First-principles data

r2SCAN on HSE06 geometries gives a pair made of a substitutional Cl impurity at the O site and a substitutional Nb impurity at the Zr site in monoclinic O2Zr (charge +1, spin 1/2, on the O site with 3 Zr at a mean 2.09 Å, about C1 symmetry, nucleus: O with 1 Nb at 2.03 Å and 3 Zr at 2.16 to 2.29 Å, 2.03 Å from the atom with the most spin) a ¹⁷O quadrupole coupling constant of -1.12 MHz and a Voronoi atomic spin population ρ of 0.059 electrons.

DD-PBE0 on HSE06 geometries predicts that Al on Hf's site next to W on Hf's site in HfZrO4 (space group Pc) (polar orthorhombic phase, Hf and Zr in alternate (001) planes, charge -2, spin 3/2, about C1 symmetry, nucleus: O with 2 Zr at 2.01 to 2.14 Å and 1 W at 2.07 Å, 2.07 Å from the atom with the most spin) (remark: the sign means little, as η is near 1) has a ¹⁷O quadrupole coupling constant of -2.09 MHz.

r2SCAN on HSE06 geometries gives a pair made of a substitutional Hf impurity at the Al site and an O interstitial in alpha-Al2O3 (space group R-3c) (charge 0, spin 1/2, about C1 symmetry, nucleus: O with 4 Al at 1.86 to 1.98 Å, 2.27 Å from the atom with the most spin) (remark: this charge is never the stable one) a ¹⁷O quadrupole coupling constant of 1.97 MHz and a Voronoi atomic spin population ρ of 0.041 electrons.

DD-PBE0 on HSE06 geometries gives Ca on Hf's site next to Nb on Hf's site in monoclinic HfO2 (space group P21/c) (charge -2, spin 1/2, about C1 symmetry, nucleus: O with 3 Hf at 2.08 to 2.28 Å and 1 Nb at 2.27 Å, 2.27 Å from the atom with the most spin) (remark: the sign means little, as η is near 1) a ¹⁷O quadrupole coupling constant of -0.96 MHz.

r2SCAN on HSE06 geometries predicts that Pd on Ti's site in tetragonal SrTiO3 (space group I4/mcm) (charge -2, spin 1, about Ci symmetry, nucleus: O with 1 Ti at 1.80 Å, 1 Pd at 2.12 Å and 4 Sr at 2.64 to 2.89 Å, 2.12 Å from the atom with the most spin, mean of 6 alike) (remark: some of the distortion may be the host's own) has a ¹⁷O quadrupole coupling constant of -1.90 MHz and a Voronoi atomic spin population ρ of 0.083 electrons.

r2SCAN on HSE06 geometries predicts that a pair made of a substitutional Ga impurity at the Sn site and a substitutional Ta impurity at the Sn site in rutile O2Sn (space group P4_2/mnm) (charge +1, spin 1/2, about Cs symmetry, nucleus: O with 1 Ga at 2.16 Å and 2 Sn at 2.19 to 2.21 Å, with the most spin) has a ¹⁷O quadrupole coupling constant of -9.20 MHz and a Voronoi atomic spin population ρ of 0.717 electrons.

r2SCAN on HSE06 geometries gives a pair made of a substitutional C impurity at the N site and a substitutional O impurity at the N site in w-AlN (charge +1, spin 1/2, about C1 symmetry, nucleus: O with 4 Al at 1.93 to 1.96 Å, part of the defect, 3.13 Å from the atom with the most spin) (remark: the sign means little, as η is near 1) a ¹⁷O quadrupole coupling constant of -0.48 MHz.

r2SCAN on HSE06 geometries predicts that a pair made of a substitutional F impurity at the O site and a substitutional S impurity at the O site in α-quartz O2Si (space group P3_221) (charge 0, spin 1/2, about C1 symmetry, nucleus: O with 2 Si at 1.60 to 1.61 Å, 2.97 Å from the atom with the most spin) (remark: this charge is never the stable one) has a ¹⁷O quadrupole coupling constant of -5.50 MHz and a Voronoi atomic spin population ρ of 0.082 electrons.

r2SCAN on HSE06 geometries gives a substitutional Cu impurity at the Ge site in rutile GeO2 (charge -2, spin 1/2, about C2h symmetry, nucleus: O with 2 Ge at 1.80 to 1.81 Å and 1 Cu at 2.00 Å, 2.0 Å from the atom with the most spin, mean of 2 alike) (remark: the sign means little, as η is near 1) a ¹⁷O quadrupole coupling constant of -6.94 MHz.

r2SCAN on HSE06 geometries gives a pair made of a substitutional Ca impurity at the Ga site and a substitutional In impurity at the Ga site in β-Ga2O3 (space group C2/m) (charge 0, spin 1/2, on the Ga site with 6 O at a mean 2.00 Å and the Ga site with 6 O at a mean 2.00 Å, about C1 symmetry, nucleus: O with 3 Ga at 1.84 to 1.97 Å, 2.79 Å from the atom with the most spin) a ¹⁷O quadrupole coupling constant of 3.49 MHz and a Voronoi atomic spin population ρ of 0.097 electrons.

r2SCAN on HSE06 geometries gives a substitutional Ni impurity at the Ti site in rutile O2Ti (charge +1, spin 1/2, about C1 symmetry, nucleus: O with 1 Ni at 1.88 Å and 2 Ti at 1.90 to 2.07 Å, 2.62 Å from the atom with the most spin) (remark: this charge is never the stable one; the ground state is unsure) a ¹⁷O quadrupole coupling constant of -6.88 MHz and a Voronoi atomic spin population ρ of 0.020 electrons.

DD-PBE0 on HSE06 geometries predicts that a pair made of a substitutional P impurity at the Si site and a substitutional Ti impurity at the Hf site in zircon-type HfO4Si (charge -2, spin 1/2, about C1 symmetry, nucleus: O with 1 Si at 1.62 Å, 1 Ti at 2.11 Å and 1 Hf at 2.21 Å, 2.11 Å from the atom with the most spin) (remark: the sign means little, as η is near 1) has a ¹⁷O quadrupole coupling constant of 2.78 MHz.

r2SCAN on HSE06 geometries gives Ca on Y's site next to interstitial H in cubic Y2O3 (space group Ia-3) (charge -1, spin 1/2, on the Y site with 6 O at a mean 2.28 Å, about C1 symmetry, nucleus: O with 4 Y at 2.26 to 2.31 Å and 1 H at 2.50 Å, 2.5 Å from the atom with the most spin) (remark: this charge is never the stable one) a ¹⁷O quadrupole coupling constant of -0.88 MHz and a Voronoi atomic spin population ρ of 0.054 electrons.

r2SCAN on HSE06 geometries gives Y on La's site next to interstitial O in hexagonal La2O3 (space group P-3m1) (charge -1, spin 1/2, about Cs symmetry, nucleus: O with 4 La at 2.28 to 2.44 Å and 1 O at 2.51 Å, 2.51 Å from the atom with the most spin) (remark: this charge is never the stable one) a ¹⁷O quadrupole coupling constant of 0.99 MHz and a Voronoi atomic spin population ρ of 0.028 electrons.

r2SCAN on HSE06 geometries gives a substitutional Co impurity at the Si site in sinoite (N2OSi2) (charge -2, spin 3/2, about C1 symmetry, nucleus: O with 1 Si at 1.56 Å and 1 Co at 1.87 Å, 1.87 Å from the atom with the most spin) a ¹⁷O quadrupole coupling constant of -2.31 MHz and a Voronoi atomic spin population ρ of 0.094 electrons.

PBEsol on HSE06 geometries gives a pair made of a substitutional F impurity at the O site and a substitutional F impurity at the O site in MgO (space group Fm-3m) (charge +1, spin 1/2, about D2h symmetry, nucleus: O with 6 Mg at 2.09 to 2.12 Å, 3.64 Å from the atom with the most spin, mean of 8 alike) (remark: this charge is never the stable one; the sign means little, as η is near 1) a ¹⁷O quadrupole coupling constant of -0.17 MHz.